In3GaAs4 in #38 by GGA-PBEsol → formation energy referenced to the P42/mnm phases of InAs and GaAs 15.38 meV atom⁻¹
CrWB8 in #47 by WC → density of states N(E) averaged over approximately EF ± 0.4 eV 0.132 states/eV per atom
Pd7CuP2 (100) in #139, thickness t = 5.8 Å by r²SCAN+SOC (remark: doubtful: it includes the strain energy of another functional's geometry) → surface energy per unit area 1.30 J m-2
V2Au3 in #129, Cu substituting for Au (site 2 of 3), 1-in-24 replacement by GGA-PBEsol (remark: not the ground state) → lattice parameter along the a axis 3.278 angstrom, c lattice constant 14.35 angstrom, mean distance between the dopant and its 14 nearest neighbours 2.873 angstrom, atomic volume change ΔΩ/Ω0 -0.873 %
Cs2PtF4Cl2 in #139, Ba substituting for Cs, 1-in-8 replacement by r²SCAN → lattice parameter along the a axis 6.935 angstrom, c lattice constant 8.237 angstrom, mean distance between the dopant and its 12 nearest neighbours 3.098 angstrom, atomic volume change ΔΩ/Ω0 -3.407 %
Zn4Al3 in P63/m by LDA → density of states N(E) averaged over approximately EF ± 0.4 eV 0.338 states/eV per atom
YFeAl4 in #51, Ti substituting for Y, 1-in-4 replacement by TPSS → density of states N(E) averaged over approximately EF ± 0.4 eV 0.476 states/eV per atom
LaCuIn2 in #63 by r²SCAN → lattice parameter along the a axis 4.474 angstrom, b 11.42 angstrom, c lattice constant 7.385 angstrom, calculated density 7.604 g/cm3, average nearest-neighbor distance 2.831 angstrom, minimum atomic pair distance r_min 2.719 angstrom
Zr4NbC5 in #166, neutral vacant Zr site (site 1 of 2), 30-atom cell, chemical potentials of the pure elements by SG4 (remark: doubtful: it includes the strain energy of another functional's geometry) → ΔEf 8.75 eV
SrIn2Bi, (100) film, about 10 Å thick (on the ordered crystal's own axes), with Tl for the outermost In by HISS+SOC (remark: doubtful) → density of states N(E) averaged over approximately EF ± 0.2 eV 0.327 states/eV per atom
Cs4Cl3Br in #139, neutral vacant Cl site (site 1 of 2), cell size N_atoms = 32 by HSE → calculated widest gap in the density of states around EF 4.507 eV, calculated E_gap (HOMO-LUMO) 0.470 eV, net spin magnetic moment per cell 1 Bohr magnetons, maximum local spin moment 0.012 Bohr magnetons
Hf2TiS2Se4 in #164, neutral antisite Ti on the Hf sublattice, cell size N_atoms = 36 by rVV10 (remark: doubtful: the average over energy may be far from the value at the Fermi level itself, and can even change the other way) → density of states N(E) averaged over approximately EF ± 0.4 eV 0.332 states/eV per atom
Hf3Cu2Al7 in C2/m, Ag substituting for Cu, 1 in 6 by BEEF-vdW → density of states N(E) averaged over approximately EF ± 0.4 eV 0.364 states/eV per atom
VIrO5 in #15 by HSE → density of states N(E) averaged over approximately EF ± 0.4 eV 0.156 states/eV per atom
anti-CdI2-type Ta2C, Co substituting for Ta, 1-in-18 replacement by HSE → density of states N(E) averaged over approximately EF ± 0.4 eV 0.226 states/eV per atom
Na2NiPbO4 in #10, neutral antisite Pb on the Ni sublattice, cell size N_atoms = 32 by GGA-PBEsol → net spin magnetic moment per cell 6 Bohr magnetons, maximum local spin moment 1.552 Bohr magnetons
VCo in #221 by r²SCAN+rVV10 → magnetization M 0.98 μ_B/atom
NbSn2Te2S2Se2 in #8 by MACE-MPA-0 (machine-learned potential) (remark: doubtful: it includes the strain energy of another functional's geometry) → ΔEf -0.40 eV atom⁻¹
TaSn3S2Se6 in #10, two-dimensional (2D) nanosheet, 2-layer-thick film by HSE12s (remark: doubtful) → electron work function 5.47 eV
Rh3BSn (100) in #140, thickness t = 5.7 Å by r²SCAN (remark: doubtful) → density of states N(E) averaged over approximately EF ± 0.2 eV 0.305 states/eV per atom
Hf3CuZn8 in #8 by HSE12s → density of states N(E) averaged over approximately EF ± 0.4 eV 0.502 states/eV per atom
Ti2RuSi2, slab model of the (100) surface, slab thickness of about 9 Å, indexed in the ordered cell, Ti atoms nearest the surface replaced with Hf by HISS → calculated band gap 0.00 eV
MgYAg6 in #12, neutral vacant Y site, 32-atom cell, chemical potentials of the pure elements by r²SCAN+SOC (remark: doubtful: it includes the strain energy of another functional's geometry) → ΔEf 2.23 eV
Ag2Zn3Al2 in #12, neutral vacant Zn site (next to 4 Ag, 3 Al and 5 Zn), 28-atom cell, chemical potentials of the pure elements by r²SCAN → ΔEf 0.38 eV